Computed values

When aq. Br2 oxidation of Al(OH)2(H2O)-SbH2 (Al-Sb bond, AlSb cluster model) (3 further explicit waters, etchant at 1 mol/L, one-step oxidation) is calculated with r2SCAN-D4/SMD//B3LYP-D4 (remark: this method missed its lab check; the change with temperature is unreliable; the metal has fewer neighbors than in many solids, so may react far more easily than its film; the metal may hold too few waters; ωB97M-V's barriers on metals are below measured ones), the log10 of the per-bond transition state theory rate in s⁻¹ at 80 °C in 1 M etchant is 7.4.
We ran ωB97M-V/C-PCM//B3LYP-D4 on the splitting of Ge(OH)3-OH at its Ge-O bond by HCl with water as the solvent (3 further explicit waters, etchant at 1 mol/L, its parts already together, associative path) (remark: this method missed its lab check; the change with temperature is unreliable) and found that its log10 of the per-bond transition state theory rate in s⁻¹ at 80 °C with 1 M preformed etchant complex is 8.3.
When F⁻-induced Ge–Si bond scission in the SiGe model cluster Ge(OH)2F-SiH3 in water (3 further explicit waters, etchant at 1 mol/L, associative path) is calculated with ωB97M-V/C-PCM//B3LYP-D4 (remark: this method missed its lab check; the change with temperature is unreliable; B3LYP-D4 and ωB97M-V disagree, so the saddle may be misplaced; ωB97M-V's barriers for Ge and SiGe are far above those from measured etch rates), the log10 of the per-bond transition state theory rate in s⁻¹ at 80 °C in 1 M etchant is -9.9.
We ran r2SCAN-D4/SMD//B3LYP-D4 on the wet-etch step in which HF and H3O⁺ in water jointly break the Al-N bond of the AlN cluster model Al(OH)2(H2O)-NHAl(OH)2(H2O) (3 further explicit waters, etchant at 1 mol/L, its parts already together, a path on which the metal first binds the new group) (remark: this method missed its lab check; the change with temperature is unreliable; the metal has fewer neighbors than in many solids, so may react far more easily than its film; the metal may hold too few waters; ωB97M-V's barriers on metals are below measured ones; forms with a further bridge, which can be much lower, were left out) and found that its log10 of the per-bond transition state theory rate in s⁻¹ at 80 °C with 1 M preformed etchant complex is 2.1.
We ran ωB97M-V/C-PCM//B3LYP-D4 on the aqueous cleavage of the Si-N bond of Si(NH2)2(OH)-N(SiH3)2 (a cluster model of silicon nitride) by HF (3 further explicit waters, etchant at 1 mol/L, associative path) (remark: this method missed its lab check; the change with temperature is unreliable; probably overstates the barrier, as another protonated group would leave first; another path, with a much lower barrier, may be taken instead; ωB97M-V's Si-N barriers are far below those from measured etch rates) and found that its log10 of the per-bond transition state theory rate in s⁻¹ at 80 °C in 1 M etchant is 1.6.
When the aqueous cleavage of the Si-O bond of Si(OH)2F-OSiH3 (a cluster model of SiO2) by HF with HCl (3 further explicit waters, etchant at 1 mol/L, its parts already together, associative path) is calculated with r2SCAN-D4/SMD//B3LYP-D4 (remark: this method missed its lab check; the change with temperature is unreliable), the log10 of the per-bond transition state theory rate in s⁻¹ at 80 °C with 1 M preformed etchant complex is 5.0.
We ran r2SCAN-D4/SMD//B3LYP-D4 on the aqueous etch step in which H2O breaks the Si-O bond of SiH3-OSiH3 (a cluster representing HSQ) (3 further explicit waters, in pure water, associative path) (remark: this method missed its lab check; the change with temperature is unreliable) and found that its per-bond log10 TST rate (rate in s⁻¹) in water alone at T = 80 °C is 0.7 and its per-bond log10 TST rate (rate in s⁻¹) in water alone at T = 160 °C is 1.5.
We ran r2SCAN-D4/SMD//B3LYP-D4 on Si–H bond oxidation in SiH3-H by aqueous peracetic acid (PAA) (3 further explicit waters, etchant at 1 mol/L, one-step oxidation) (remark: this method missed its lab check; the change with temperature is unreliable) and found that its log10 of the per-bond transition state theory rate in s⁻¹ at 80 °C in 1 M etchant is -1.9.
We ran r2SCAN-D4/SMD//B3LYP-D4 on the aqueous cleavage of the Ge-Ge bond of GeH2(GeH3)-GeH3 (a cluster model of germanium) by F⁻ with NH4⁺ (3 further explicit waters, etchant at 1 mol/L, its parts already together, direct path with no adduct) (remark: this method missed its lab check; the change with temperature is unreliable; ωB97M-V's barriers for Ge and SiGe are far above those from measured etch rates) and found that its log10 of the per-bond transition state theory rate in s⁻¹ at 80 °C with 1 M preformed etchant complex is -10.5.
When the aqueous cleavage of the Si-Ge bond of SiH2(GeH3)-GeH3 (a cluster model of SiGe) by H3PO4 (3 further explicit waters, etchant at 1 mol/L, direct path with no adduct) is calculated with ωB97M-V/C-PCM//B3LYP-D4 (remark: this method missed its lab check; the change with temperature is unreliable; ωB97M-V's barriers for Ge and SiGe are far above those from measured etch rates), the log10 of the per-bond transition state theory rate in s⁻¹ at 80 °C in 1 M etchant is -6.4 and the log10 of the per-bond transition state theory rate in s⁻¹ at 160 °C in 1 M etchant is -4.6.
When the aqueous cleavage of the Si-Cl bond of Si(SiH3)3-Cl (a cluster model of silicon after a halogen's etch) by water (3 further explicit waters, in pure water, associative path) is calculated with LC-ωPBE-D3(BJ)/SMD//B3LYP-D4 (remark: this method missed its lab check; the change with temperature is unreliable), the per-bond log10 TST rate (rate in s⁻¹) in water alone at T = 80 °C is 7.7 and the per-bond log10 TST rate (rate in s⁻¹) in water alone at T = 160 °C is 7.2.
We ran LC-ωPBE-D3(BJ)/SMD//B3LYP-D4 on the aqueous cleavage of the Ge-H bond of Ge(GeH3)3-H (a cluster model of germanium) by F⁻ (3 further explicit waters, etchant at 1 mol/L, direct path with no adduct) (remark: this method missed its lab check; the change with temperature is unreliable; ωB97M-V's barriers for Ge and SiGe are far above those from measured etch rates) and found that its log10 of the per-bond transition state theory rate in s⁻¹ at 80 °C in 1 M etchant is -15.8.
We ran PBE0-D3(BJ)/SMD//B3LYP-D4 on the breaking of the Si–H bond in Si(OH)F2-H by aqueous OH⁻ (3 further explicit waters, etchant at 1 mol/L, associative path) (remark: this method missed its lab check; the change with temperature is unreliable) and found that its log10 of the per-bond transition state theory rate in s⁻¹ at 80 °C in 1 M etchant is 3.6.
We ran DLPNO-CCSD(T)/CBS//B3LYP-D4 plus ωB97M-V/SMD solvation on the aqueous cleavage of the Si-Si bond of Si(BH3⁻)(SiH3)(OH)-SiH3 (a cluster model of silicon with boron) by HF (3 further explicit waters, etchant at 1 mol/L, direct path with no adduct) (remark: this method missed its lab check; the change with temperature is unreliable) and found that its log10 of the per-bond transition state theory rate in s⁻¹ at 80 °C in 1 M etchant is -5.2.
When the Si(NHSiH3)2(NH2)-NHSiH3 + HF reaction in water (Si–N bond breaking, silicon nitride cluster model) (3 further explicit waters, etchant at 1 mol/L, associative path) is calculated with LC-ωPBE-D3(BJ)/SMD//B3LYP-D4 (remark: this method missed its lab check; the change with temperature is unreliable; probably overstates the barrier, as another protonated group would leave first; ωB97M-V's Si-N barriers are far below those from measured etch rates), the log10 of the per-bond transition state theory rate in s⁻¹ at 80 °C in 1 M etchant is 3.1.
We ran ωB97M-V/C-PCM//B3LYP-D4 on the aqueous cleavage of the Si-Si bond of SiH3-SiH3 (a cluster model of silicon) by HF with acetic acid (3 further explicit waters, etchant at 1 mol/L, its parts already together, direct path with no adduct) (remark: this method missed its lab check; the change with temperature is unreliable) and found that its log10 of the per-bond transition state theory rate in s⁻¹ at 80 °C with 1 M preformed etchant complex is -4.5.